Computed values

Within r²SCAN, the fluorine-on-oxygen substitutional defect in amorphous indium-gallium-zinc oxide (In:Ga:Zn molar ratio of 1:3:6) (at an O site originally bonded to Zn at 1.93 Å, Zn at 1.98 Å, Zn at 2.00 Å, Zn at 2.11 Å) (remark: a learned potential made the glass; not checked against measurements; one site in one model; in a larger cell the conduction band may take its electrons) is found to have a (-/+) CTL below the CBM of -0.77 eV.
A pair made of a Mg atom occupying a Zn lattice site and Zn on the Ga site in InGaZnO4 (P2/m) (Ga and Zn ordered in rows, charge -1, atom: Mg with 5 O at 1.94 to 2.12 Å, part of the defect) was studied in r²SCAN, where its ground-state q_Bader(Mg) equals 1.67 e.
electron-impact dissociative attachment of Zr(O)H2 gas forming ZrH2 and O⁻ was studied in ωB97M-V//ωB97X-D3(BJ) (remark: not checked against measurements), where its minimum energy thermochemically required for the reaction at 0 K equals 6.38 eV.
A Ga atom (with a share of the trapped electrons; neighbours O at 1.88, 1.92 and 2.00 Å; nearest metal Ga at 2.41 Å; 2.68 Å from the defect) at interstitial H (charge -1; as a hydroxyl; nearest metals Ga at 2.4 Å, Ga at 2.5 Å, Zn at 2.5 Å, Ga at 2.7 Å and Ga at 2.9 Å) in Ga-Zn-O in the amorphous phase (Ga:Zn at. ratio 1:1) was studied in r2SCAN ΔSCF (remark: not checked against measurements; a learned potential made the glass; metals trap two of the electrons, and in HSE06 such forms are almost never as stable as charge +1; includes a lasting rearrangement of the glass; without the cell's charged background, about 0.2 eV higher per unit of positive charge), where its gallium 2p core-level binding energy minus its mean value in the film without defects equals -0.28 eV.
W substituting for Rh at the Σ3 (112)[1-10] symmetric tilt grain boundary in RhAl with the CsCl structure (one solute atom per 0.87 nm²) was studied in r²SCAN (remark: not checked against measurements), where its Δ(2γ_int) per solute atom in the Rice-Wang model, solute in the as-cleaved position (negative = embrittling) equals 1.24 eV, its change in work of separation per unit area (solute left in its as-cleaved position) equals 0.23 J m⁻² and its surface segregation energy from a substitutional site in bulk RhAl, solute left at its as-cleaved site (negative if bound) equals 0.71 eV.
Within r²SCAN, migration of the Al interstitial in Ta4N3 (I4/mmm) (an ordered alloy) (remark: not checked against measurements) is found to have a migration barrier within the (001) plane of 2.83 eV, an upper-bound activation energy for migration in three dimensions of 4.06 eV and a highest saddle-point energy along the Al diffusion path relative to bulk Al of 8.87 eV.
Within optB88-vdW//rev-vdW-DF2, CH3CCH2 adsorbed on Al-terminated γ-TiAl(110) (remark: the same calculation in rev-vdW-DF2 missed its lab check) is found to have a formation energy referenced to gas-phase CH4 and H2 of 2.54 eV.
the reaction Ru(tmm)(CO)3(g) + 11 H2O(g) → Ru(s) + 7 CO2(g) + 14 H2(g) (tmm: trimethylenemethane) was studied in ωB97M(2) with measured sublimation enthalpies (remark: the same calculation in ωB97M-V missed its lab check), where its reaction enthalpy at 298 K equals 3.36 eV.
a vacuum-separated Hf0.5Zr0.5O2 (001) slab containing 6 cation layers and constructed from the monoclinic structure (space group P21/c) (Hf and Zr in alternate planes, at -3% biaxial strain, bare) was studied in one-shot HSE06 on r2SCAN+rVV10 orbitals and geometries (remark: not checked against measurements; the k-mesh can miss a band edge), where its bulk-referenced EA on the higher-vacuum-level side of the slab equals 3.06 eV and its electron affinity (EA) based on the bulk conduction band edge, on the side where the vacuum level is lower equals 2.95 eV.
Within r2SCAN + a Boltzmann size-effect model, B2 MgAu (Pm-3m) ((111) top surface, current in that plane and perpendicular to [10-1], single crystal with fully diffuse surfaces) (remark: not checked against measurements; its bulk resistivity comes from a calculation that missed its lab check) is found to have a ρ(295 K) of a square wire, w = h = 5 nm of 22.7 micro-ohm cm, a ρ(295 K) of a square wire, w = h = 10 nm of 14.3 micro-ohm cm and a ρ(295 K) of a square wire, w = h = 20 nm of 9.93 micro-ohm cm.
A Ga atom occupying a Si lattice site in Si2CN4 (Aea2) (with the pure elements as reservoirs) was studied in HSE06 (remark: not checked against measurements), where its formation energy (EF = Eg/2) equals 1.97 eV, its q minimizing the formation energy E_f(q) at EF = Eg/2 above the VBM equals -1 e, its E_form at the VBM (q = 0) equals 4.25 eV and its E_form at the VBM (q = -1) equals 4.87 eV.
Within GGA-PBEsol, Mn_6 cluster on the clean m-HfO2(-111) surface (lowest form found, unreacted with the surface) (remark: the same calculation in r2SCAN+rVV10 missed its lab check; rests on an intact structure that is metastable against reacting with the surface; the program warned about an electronic state; a cluster changed between flat and heaped in this method; the flat form isn't level) is found to have a −E_form per atom of the adsorbed cluster, relative to isolated adatoms (positive = stable) of 1.23 eV and a reaction energy for cluster(N) → cluster(N−1) + isolated adatom, all adsorbed of 1.86 eV.
Within HSE06 ΔSCF on r2SCAN geometries, a Ga atom (neighbours O at 1.84, 1.87 and 1.93 Å; H at 1.55 Å; nearest metal Zn at 3.15 Å; 1.55 Å from the defect) at an O vacancy holding one H (charge -1; as H on metal; the missing O was bonded to 2 Ga and 2 Zn; nearest metals Ga at 1.8 Å, Zn at 2.6 Å, Zn at 2.8 Å, Zn at 3.3 Å and Zn at 3.4 Å) in Ga-Zn-O in the amorphous phase (Ga:Zn at. ratio 1:2) (remark: not checked against measurements; a learned potential made the glass; metals trap two of the electrons, and in HSE06 such forms are almost never as stable as charge +1; includes a lasting rearrangement of the glass; without the cell's charged background, about 0.2 eV higher per unit of positive charge) is found to have a gallium 2p core-level binding energy minus its mean value in the film without defects of 0.06 eV.
Within PBEsol ΔSCF on r2SCAN+rVV10 geometries, a surface O atom (bonded to H and Zn, and to Ga of the adsorbate; donating an H bond to O; 0.5 Å above the adsorbate-free surface's top heavy atom) beside the adsorbed product of the step O-H* + GaEt3 → O-GaEt2* + C2H6 on (0001)-oriented wurtzite-phase ZnO, surface-hydroxylated to 5.6 bridging OH groups/nm² (coverage 0.92 per nm²) (remark: its lab check passed, but had no case like this; the slab has an unscreened polarization field; the slab's own field lowers the top's lines by roughly 0.2 eV against the substrate's; the product may have lower forms) is found to have a binding energy Eb of the oxygen 1s level with respect to the vacuum level of the surface without adsorbates (calibrated to one measured line) of 534.43 eV and an O 1s BE shift from the substrate signal of 0.91 eV.
Within RPBE//rev-vdW-DF2, Sc4C3 (I-43d) (remark: not checked against measurements) is found to have an E_f of -0.47 eV atom⁻¹.
Within LC-ωPBE, a near-interface Si dangling bond with two O and one Si back-bonds at SiO2 on Si(111) (1.4 Å into the amorphous SiO2 from interface 1, total charge 0, reaction: Si• + NH3 → Si-NH2 + H) (remark: one path at one site in one model; the released atom ends up bonded, not free; an end point may not be fully relaxed; the path dips below its end; not checked against measurements) is found to have a FS energy referenced to the separated reactants, neutral dangling bond and gas-phase NH3 of -0.61 eV.